Computed values

r²SCAN+rVV10 run on BeZnAsI [Pna2_1] finished: density = 4.78 g/cm3, signed distance to the hull of all other phases (positive above) = 52 meV/atom, cohesive energy per atom = 2.85 eV atom⁻¹
r2SCAN run on copper aluminum molybdenum oxide CuAlMo2O8 [P-1] finished: density = 3.78 g/cm3, signed distance to the hull of all other phases (positive above) = 38 meV/atom, cohesive energy per atom = 5.57 eV atom⁻¹
r2SCAN run on Y7CmSi8O28 [P1] finished: density = 4.48 g/cm3, signed distance to the hull of all other phases (positive above) = 8 meV/atom, cohesive energy per atom = 6.88 eV atom⁻¹
r²SCAN+rVV10 run on sodium gallium aluminum telluride Na2GaAlTe4 [I-42m] finished: density = 4.75 g/cm3, signed distance to the hull of all other phases (positive above) = 3 meV/atom, cohesive energy per atom = 3.13 eV atom⁻¹